Calculated properties

According to ωB97M-V/SMD//B3LYP-D4 with no outer waters, the aqueous conversion of [Pb(C3H2O4)(OH)(H2O)2]⁻ (distorted seesaw, singlet, ligand bound by 1 carboxyl O) to [Pb(C3H2O4)(OH)(H2O)]⁻ (trigonal pyramidal, singlet, ligand bound by 1 carboxyl O) (balanced by liquid water; ligand, in any protonation state: malonate) (remark: not checked against measurements) has a standard Gibbs energy change at 25 °C of 0.0 kJ/mol. At the ωB97M-V/SMD//B3LYP-D4 with no outer waters level, the aqueous conversion of [Fe(C5H7O2)2(H2O)2]⁺ (octahedral, sextet, ligand bound by 4 carbonyl O) to [Fe(C5H7O2)2(H2O)]⁺ (trigonal bipyramidal, sextet, ligand bound by 4 carbonyl O) (balanced by liquid water; ligand, in any protonation state: acetylacetonate) (remark: not checked against measurements) shows a standard Gibbs energy change at 25 °C of 25.2 kJ/mol. At the LC-ωPBE-D3(BJ)/SMD//B3LYP-D4 with no outer waters level, the aqueous conversion of [Hf(C9H6NO)(OH)3(H2O)] (distorted octahedral, singlet, ligand bound by 1 phenolic O and 1 ring N) to [Hf(C9H6NO)(OH)3(H2O)2] (octahedral, singlet, ligand bound by 1 phenolic O) (balanced by liquid water; ligand, in any protonation state: 8-hydroxyquinolinate) (remark: not checked against measurements) shows a standard Gibbs energy change at 25 °C of 22.8 kJ/mol. According to LC-ωPBE-D3(BJ)/SMD//B3LYP-D4 with no outer waters, the aqueous conversion of [Cd(C2H7NO)2(H2O)2]²⁺ (distorted octahedral, singlet, ligand bound by 2 alcohol OH and 2 amine N, protonated at coordinated alcohol O ×2) to [Cd(C2H7NO)2(H2O)3]²⁺ (octahedral, singlet, ligand bound by 1 alcohol OH and 2 amine N, protonated at alcohol O and coordinated alcohol O) (balanced by liquid water; ligand, in any protonation state: ethanolamine) (remark: not checked against measurements) has a standard Gibbs energy change at 25 °C of 19.0 kJ/mol. At the PBE0-D3(BJ)/SMD//B3LYP-D4 with no outer waters level, the aqueous conversion of [Mn(C5H7O2)(OH)(H2O)2] (distorted trigonal bipyramidal, sextet, ligand bound by 2 carbonyl O) to [Mn(C5H7O2)(OH)(H2O)] (tetrahedral, sextet, ligand bound by 2 carbonyl O) (balanced by liquid water; ligand, in any protonation state: acetylacetonate) (remark: not checked against measurements) shows a standard Gibbs energy change at 25 °C of 2.6 kJ/mol. At the r²SCAN-D4/SMD//B3LYP-D4 with no outer waters level, the aqueous conversion of [LaF2(OH)(H2O)5] (distorted square antiprismatic, singlet) to [LaF2(OH)(H2O)2] (trigonal bipyramidal, singlet) (water gained or lost referenced to the liquid) (remark: not checked against measurements) shows a standard Gibbs energy change at 25 °C of -14.7 kJ/mol. According to LC-ωPBE-D3(BJ)/SMD//B3LYP-D4 with no outer waters, the aqueous conversion of [Ta(C6H12NO3)(OH)2] (distorted octahedral, singlet, ligand bound by 3 alcohol O and 1 amine N) to [Ta(C6H12NO3)(OH)2(H2O)] (pentagonal bipyramidal, singlet, ligand bound by 3 alcohol O and 1 amine N) (balanced by liquid water; ligand, in any protonation state: triethanolamine) (remark: not checked against measurements) has a standard Gibbs energy change at 25 °C of 30.0 kJ/mol. According to LC-ωPBE-D3(BJ)/SMD//B3LYP-D4 with no outer waters, the aqueous conversion of [TiO(C2H3O2)2(OH)2]²⁻ (distorted octahedral, singlet, ligand bound by 3 carboxyl O) to [TiO(C2H3O2)2(OH)2]²⁻ (square pyramidal, singlet, ligand bound by 2 carboxyl O) (ligand, in any protonation state: acetate) (remark: not checked against measurements) has a standard Gibbs energy change at 25 °C of 1.1 kJ/mol. According to ωB97M-V/SMD//B3LYP-D4 with no outer waters, the aqueous conversion of [Pb(C2H7O7P2)(H2O)4]⁺ (distorted pentagonal pyramidal, singlet, ligand bound by 2 phosphoryl O, protonated at alcohol O and phosphoryl O ×3) to [Pb(C2H7O7P2)(H2O)2]⁺ (seesaw, singlet, ligand bound by 2 phosphoryl O, protonated at alcohol O and phosphoryl O ×3) (balanced by liquid water; ligand, in any protonation state: 1-hydroxyethane-1,1-diphosphonate) (remark: not checked against measurements) has a standard Gibbs energy change at 25 °C of -10.6 kJ/mol. According to r²SCAN-D4/SMD//B3LYP-D4 with no outer waters, the aqueous conversion of [Sn(HPO4)(OH)(H2O)]⁻ (distorted trigonal pyramidal, singlet, ligand bound by 1 phosphoryl O, protonated at phosphoryl O) to [Sn(H2PO4)(OH)2]⁻ (trigonal pyramidal, singlet, ligand bound by 1 phosphoryl O, protonated at phosphoryl O ×2) (balanced by liquid water; ligand, in any protonation state: phosphate) (remark: not checked against measurements) has a standard Gibbs energy change at 25 °C of -7.4 kJ/mol. At the ωB97M-V/SMD//B3LYP-D4 with no outer waters level, the aqueous conversion of [Ce(P2O7)(H2O)6]⁻ (square antiprismatic, doublet, ligand bound by 2 phosphoryl O) to [Ce(P2O7)(H2O)5]⁻ (dodecahedral, doublet, ligand bound by 3 phosphoryl O) (balanced by liquid water; ligand, in any protonation state: pyrophosphate) (remark: not checked against measurements) shows a standard Gibbs energy change at 25 °C of 10.9 kJ/mol. According to r²SCAN-D4/SMD//B3LYP-D4 with no outer waters, the aqueous conversion of [Ga(C7H6N2)(OH)(H2O)4]²⁺ (octahedral, singlet, ligand bound by 1 ring N, protonated at ring N) to [Ga(C7H6N2)(OH)(H2O)3]²⁺ (trigonal bipyramidal, singlet, ligand bound by 1 ring N, protonated at ring N) (balanced by liquid water; ligand, in any protonation state: benzimidazole) (remark: not checked against measurements) has a standard Gibbs energy change at 25 °C of 13.4 kJ/mol. According to ωB97M-V/SMD//B3LYP-D4 with no outer waters, the aqueous conversion of [Bi(C2O4)2(H2O)3]⁻ (distorted pentagonal bipyramidal, singlet, ligand bound by 4 carboxyl O) to [Bi(C2O4)2(H2O)2]⁻ (pentagonal pyramidal, singlet, ligand bound by 4 carboxyl O) (balanced by liquid water; ligand, in any protonation state: oxalate) (remark: not checked against measurements) has a standard Gibbs energy change at 25 °C of -6.8 kJ/mol. At the ωB97M-V/SMD//B3LYP-D4 with 12 explicit outer waters and a learned potential's vibrations level, the aqueous conversion of [AsO2(C3H2O4)(OH)]²⁻ (tetrahedral, singlet, ligand bound by 1 carboxyl O) to [As(C3H2O4)(OH)5]²⁻ (octahedral, singlet, ligand bound by 1 carboxyl O) (balanced by liquid water; ligand, in any protonation state: malonate) (remark: not checked against measurements; unsure by about 10 kJ/mol) shows a standard Gibbs energy change at 25 °C of 21.0 kJ/mol. According to r²SCAN-D4/SMD//B3LYP-D4 with no outer waters, the aqueous conversion of [Co(C3H4N2)(OH)(H2O)4]²⁺ (octahedral, singlet, ligand bound by 1 ring N, protonated at ring N) to [Co(C3H3N2)(H2O)5]²⁺ (octahedral, quintet, ligand bound by 1 ring N) (balanced by liquid water; ligand, in any protonation state: imidazole) (remark: not checked against measurements) has a standard Gibbs energy change at 25 °C of 41.0 kJ/mol. At the PBE0-D3(BJ)/SMD//B3LYP-D4 with no outer waters level, the aqueous conversion of [Cu(C4H4O5)(H2O)3]⁻ (roughly seesaw, singlet, ligand bound by 1 carboxyl O, protonated at alcohol O) to [Cu(C4H4O5)(H2O)2]⁻ (T-shaped, singlet, ligand bound by 1 carboxyl O, protonated at alcohol O) (balanced by liquid water; ligand, in any protonation state: L-malate) (remark: not checked against measurements) shows a standard Gibbs energy change at 25 °C of 6.0 kJ/mol. According to PBE0-D3(BJ)/SMD//B3LYP-D4 with no outer waters, the aqueous conversion of [Hf(C4H6NO4)(OH)3(H2O)2] (distorted octahedral, singlet, ligand bound by 1 carboxyl O, protonated at amine N) to [Hf(C4H6NO4)(OH)3(H2O)] (octahedral, singlet, ligand bound by 2 carboxyl O, protonated at amine N) (balanced by liquid water; ligand, in any protonation state: L-aspartate) (remark: not checked against measurements) has a standard Gibbs energy change at 25 °C of 8.6 kJ/mol. At the LC-ωPBE-D3(BJ)/SMD//B3LYP-D4 with no outer waters level, the aqueous conversion of [Zn(C7H3NO4)(H2O)4] (octahedral, singlet, ligand bound by 1 carboxyl O and 1 ring N) to [Zn(C7H3NO4)(H2O)3] (trigonal bipyramidal, singlet, ligand bound by 1 carboxyl O and 1 ring N) (balanced by liquid water; ligand, in any protonation state: dipicolinate) (remark: not checked against measurements) shows a standard Gibbs energy change at 25 °C of -6.1 kJ/mol. At the ωB97M-V/SMD//B3LYP-D4 with no outer waters level, the aqueous conversion of [WO(C6H6O7)(OH)(H2O)] (distorted octahedral, doublet, ligand bound by 1 alcohol OH and 2 carboxyl O, protonated at carboxyl O and coordinated alcohol O) to [W(C6H6O7)(OH)3(H2O)] (octahedral, doublet, ligand bound by 1 alcohol O and 1 carboxyl O, protonated at carboxyl O ×2) (balanced by liquid water; ligand, in any protonation state: citrate) (remark: not checked against measurements) shows a standard Gibbs energy change at 25 °C of 13.3 kJ/mol. At the PBE0-D3(BJ)/SMD//B3LYP-D4 with no outer waters level, the aqueous conversion of [Ce(H2PO4)2(H2O)6]⁺ (square antiprismatic, doublet, ligand bound by 2 phosphoryl O, protonated at phosphoryl O ×4) to [Ce(H2PO4)2(H2O)5]⁺ (pentagonal bipyramidal, doublet, ligand bound by 2 phosphoryl O, protonated at phosphoryl O ×4) (balanced by liquid water; ligand, in any protonation state: phosphate) (remark: not checked against measurements) shows a standard Gibbs energy change at 25 °C of 13.3 kJ/mol. According to ωB97M-V/SMD//B3LYP-D4 with no outer waters, the aqueous conversion of [Ni(C2H3O2)3(H2O)3]⁻ (octahedral, triplet, ligand bound by 3 carboxyl O) to [Ni(C2H3O2)3(H2O)2]⁻ (octahedral, triplet, ligand bound by 4 carboxyl O) (balanced by liquid water; ligand, in any protonation state: acetate) (remark: not checked against measurements) has a standard Gibbs energy change at 25 °C of -2.6 kJ/mol.